YCo3Si2 [Imma] by r2SCAN -> Fermi-level DOS projected onto Y 4d orbitals (per eV per Y atom) 0.18, Fermi-level DOS projected onto Co 3d orbitals (per eV per Co atom) 0.35, Fermi-level DOS projected onto Si 3p orbitals (per eV per Si atom) 0.11
MgPd3As2 [C2/m, no. 12] by r2SCAN -> Fermi-level DOS projected onto Pd 4d orbitals (per eV per Pd atom) 0.26, Fermi-level DOS projected onto As 4s orbitals (per eV per As atom) 0.050, Fermi-level DOS projected onto As 4p orbitals (per eV per As atom) 0.40
TaAgAl2 [P4/mmm, no. 123] by r2SCAN -> Fermi-level DOS projected onto Ta 5d orbitals (per eV per Ta atom) 0.62, Fermi-level DOS projected onto Ag 4d orbitals (per eV per Ag atom) 0.042, Fermi-level DOS projected onto Al 3p orbitals (per eV per Al atom) 0.095
LaY4As5 [C2/m, no. 12] by r²SCAN+rVV10 -> Fermi-level DOS projected onto La 5d orbitals (per eV per La atom) 0.083, Fermi-level DOS projected onto La 4f orbitals (per eV per La atom) 0.021, Fermi-level DOS projected onto Y 4d orbitals (per eV per Y atom) 0.068, Fermi-level DOS projected onto As 4s orbitals (per eV per As atom) 0.00, Fermi-level DOS projected onto As 4p orbitals (per eV per As atom) 0.067
Zr4Fe4Si7 [I4/mmm, no. 139] by r2SCAN -> Fermi-level DOS projected onto Zr 4d orbitals (per eV per Zr atom) 0.54, Fermi-level DOS projected onto Fe 3d orbitals (per eV per Fe atom) 0.62, Fermi-level DOS projected onto Si 3p orbitals (per eV per Si atom) 0.093
Zr2VAgN [P4/mmm] by r2SCAN -> Fermi-level DOS projected onto Zr 4d orbitals (per eV per Zr atom) 0.82, Fermi-level DOS projected onto V 3d orbitals (per eV per V atom) 0.57, Fermi-level DOS projected onto Ag 4d orbitals (per eV per Ag atom) 0.13, Fermi-level DOS projected onto N 2p orbitals (per eV per N atom) 0.040
Y8ZnIn3 [P6_3mc, no. 186] by r2SCAN -> Fermi-level DOS projected onto Y 4d orbitals (per eV per Y atom) 0.71, Fermi-level DOS projected onto Zn 3d orbitals (per eV per Zn atom) 0.016, Fermi-level DOS projected onto In 5s orbitals (per eV per In atom) 0.010, Fermi-level DOS projected onto In 5p orbitals (per eV per In atom) 0.20
NiPdO [P4/mmm] by r2SCAN -> Fermi-level DOS projected onto Ni 3d orbitals (per eV per Ni atom) 0.40, Fermi-level DOS projected onto Pd 4d orbitals (per eV per Pd atom) 0.56, Fermi-level DOS projected onto O 2p orbitals (per eV per O atom) 0.11
AgSF [P-1, no. 2] by r2SCAN -> Fermi-level DOS projected onto Ag 4d orbitals (per eV per Ag atom) 0.12, Fermi-level DOS projected onto S 3p orbitals (per eV per S atom) 0.25, Fermi-level DOS projected onto F 2p orbitals (per eV per F atom) 0.028
Pd6Zn3In [P2_1/m, no. 11] by r2SCAN -> Fermi-level DOS projected onto Pd 4d orbitals (per eV per Pd atom) 0.20, Fermi-level DOS projected onto Zn 3d orbitals (per eV per Zn atom) 0.008, Fermi-level DOS projected onto In 5s orbitals (per eV per In atom) 0.080, Fermi-level DOS projected onto In 5p orbitals (per eV per In atom) 0.40
La3Rh4Ga2 [C2/m, no. 12] by r2SCAN -> Fermi-level DOS projected onto La 5d orbitals (per eV per La atom) 0.60, Fermi-level DOS projected onto La 4f orbitals (per eV per La atom) 0.064, Fermi-level DOS projected onto Rh 4d orbitals (per eV per Rh atom) 0.33, Fermi-level DOS projected onto Ga 4s orbitals (per eV per Ga atom) 0.045, Fermi-level DOS projected onto Ga 4p orbitals (per eV per Ga atom) 0.49
Hf3NbFe4 [P4/mmm, no. 123] by r2SCAN -> Fermi-level DOS projected onto Hf 5d orbitals (per eV per Hf atom) 0.29, Fermi-level DOS projected onto Nb 4d orbitals (per eV per Nb atom) 0.72, Fermi-level DOS projected onto Fe 3d orbitals (per eV per Fe atom) 0.42
V3Ir2Pt [P4/mmm, no. 123] by r2SCAN -> Fermi-level DOS projected onto V 3d orbitals (per eV per V atom) 1.21, Fermi-level DOS projected onto Ir 5d orbitals (per eV per Ir atom) 0.44, Fermi-level DOS projected onto Pt 5d orbitals (per eV per Pt atom) 0.19
Y4Ru3Cu [P4/mmm, no. 123] by r2SCAN -> Fermi-level DOS projected onto Y 4d orbitals (per eV per Y atom) 0.35, Fermi-level DOS projected onto Ru 4d orbitals (per eV per Ru atom) 0.36, Fermi-level DOS projected onto Cu 3d orbitals (per eV per Cu atom) 0.057
Ba3Pb2SbO9 [P-1] by r2SCAN -> Fermi-level DOS projected onto Ba 5d orbitals (per eV per Ba atom) 0.005, Fermi-level DOS projected onto Pb 6s orbitals (per eV per Pb atom) 0.21, Fermi-level DOS projected onto Pb 6p orbitals (per eV per Pb atom) 0.017, Fermi-level DOS projected onto Sb 5s orbitals (per eV per Sb atom) 0.033, Fermi-level DOS projected onto Sb 5p orbitals (per eV per Sb atom) 0.042, Fermi-level DOS projected onto O 2p orbitals (per eV per O atom) 0.065
Y6Al2N [Fm-3m, no. 225] by r2SCAN -> Fermi-level DOS projected onto Y 4d orbitals (per eV per Y atom) 1.09, Fermi-level DOS projected onto Al 3p orbitals (per eV per Al atom) 0.14, Fermi-level DOS projected onto N 2p orbitals (per eV per N atom) 0.15
CrRh4 [I4/mmm, no. 139] by r2SCAN -> Fermi-level DOS projected onto Cr 3d orbitals (per eV per Cr atom) 0.64, Fermi-level DOS projected onto Rh 4d orbitals (per eV per Rh atom) 1.03
BaNiSi2 [Pmmn, no. 59] by r2SCAN -> Fermi-level DOS projected onto Ba 5d orbitals (per eV per Ba atom) 0.43, Fermi-level DOS projected onto Ni 3d orbitals (per eV per Ni atom) 0.37, Fermi-level DOS projected onto Si 3p orbitals (per eV per Si atom) 0.30
Ba12Ga3O4 [Im-3, no. 204] by r²SCAN+rVV10 -> Fermi-level DOS projected onto Ba 5d orbitals (per eV per Ba atom) 0.32, Fermi-level DOS projected onto Ga 4s orbitals (per eV per Ga atom) 0.008, Fermi-level DOS projected onto Ga 4p orbitals (per eV per Ga atom) 1.20, Fermi-level DOS projected onto O 2p orbitals (per eV per O atom) 0.011
Ca2PtAu3Ge4 [P-4m2, no. 115] by r2SCAN -> Fermi-level DOS projected onto Ca 3d orbitals (per eV per Ca atom) 0.34, Fermi-level DOS projected onto Pt 5d orbitals (per eV per Pt atom) 0.47, Fermi-level DOS projected onto Au 5d orbitals (per eV per Au atom) 0.13, Fermi-level DOS projected onto Ge 4s orbitals (per eV per Ge atom) 0.077, Fermi-level DOS projected onto Ge 4p orbitals (per eV per Ge atom) 0.49
La4Rh3Au [Pmm2, no. 25] by r2SCAN -> Fermi-level DOS projected onto La 5d orbitals (per eV per La atom) 0.68, Fermi-level DOS projected onto La 4f orbitals (per eV per La atom) 0.062, Fermi-level DOS projected onto Rh 4d orbitals (per eV per Rh atom) 0.19, Fermi-level DOS projected onto Au 5d orbitals (per eV per Au atom) 0.047
Ca6PdIn3 [P2_1/m, no. 11] by r2SCAN -> Fermi-level DOS projected onto Ca 3d orbitals (per eV per Ca atom) 0.37, Fermi-level DOS projected onto Pd 4d orbitals (per eV per Pd atom) 0.051, Fermi-level DOS projected onto In 5s orbitals (per eV per In atom) 0.026, Fermi-level DOS projected onto In 5p orbitals (per eV per In atom) 0.42
Cu2TiS4 [Imma, no. 74] by r2SCAN -> Fermi-level DOS projected onto Cu 3d orbitals (per eV per Cu atom) 0.17, Fermi-level DOS projected onto Ti 3d orbitals (per eV per Ti atom) 0.15, Fermi-level DOS projected onto S 3p orbitals (per eV per S atom) 0.17
MoNi6Zn [P4/mmm, no. 123] by r2SCAN -> Fermi-level DOS projected onto Mo 4d orbitals (per eV per Mo atom) 0.61, Fermi-level DOS projected onto Ni 3d orbitals (per eV per Ni atom) 0.19, Fermi-level DOS projected onto Zn 3d orbitals (per eV per Zn atom) 0.002